| formula | symmetry | theory | absorption cross section per particle volume (C_abs/V) for a small sphere immersed in water, 400 to 700 nm [μm²/μm³] | absorption cross section per particle volume (C_abs/V) for a small sphere immersed in water, 700 to 1350 nm [μm²/μm³] |
|---|---|---|---|---|
| Sc5Ir4Sn | P4/mmm | DFT (r2SCAN) | 18 | 3.6 |
| Tb-Pt-In compound TbPtIn | P-62m, hexagonal | DFT (r2SCAN) | 15 | 7.3 |
| CeRu2Si2 (cerium ruthenium silicide) | I4/mmm, tetragonal | DFT (r2SCAN) | 16 | 5.9 |
| In4As3S | I-42m, tetragonal | r²SCAN+rVV10 | 4.5 | 14 |
| Hf-Fe-Al compound HfFe2Al10 | Cmcm, orthorhombic | DFT (r2SCAN) | 9.2 | 3.3 |
| La8RuRh2 | C2/m | DFT (r2SCAN) | 19 | 5.1 |
| Ti5Sn3N | P63/mcm | DFT (r2SCAN) | 14 | 5.3 |
| Ta3AlC | Cmcm | DFT (r2SCAN) | 13 | 4.7 |
| La-Y-Zn-Al compound LaYZnAl | F-43m, cubic | DFT (r2SCAN) | 14 | 4.0 |
| CaMnRuO6 (calcium manganese ruthenium oxide) | P312, trigonal | r²SCAN+U | 14 | 1.6 |
| Y4RhSeS2 | P2/m | DFT (r2SCAN) | 18 | 14 |
| LaPdIn6 | P4/mmm | DFT (r2SCAN) | 11 | 4.6 |